CH$_3$O adsorbate layer on the Si termination of HfSi(210) (axis convention b < c < a), supercell area of 1.07 nm² by optB88-vdW//rev-vdW-DF2 (remark: not checked against measurements) → adlayer formation energy per adsorbate at 0.9 nm⁻², from CH$_4$(g), H$_2$O(g) and H$_2$(g) -0.50 eV, adlayer formation energy per adsorbate at 1.9 nm⁻², from CH$_4$(g), H$_2$O(g) and H$_2$(g) -0.52 eV, adlayer formation energy per adsorbate at 3.7 nm⁻², from CH$_4$(g), H$_2$O(g) and H$_2$(g) -0.49 eV, adlayer formation energy per adsorbate at 5.6 nm⁻², from CH$_4$(g), H$_2$O(g) and H$_2$(g) -0.33 eV, adlayer formation energy per adsorbate at 7.5 nm⁻², from CH$_4$(g), H$_2$O(g) and H$_2$(g) -0.22 eV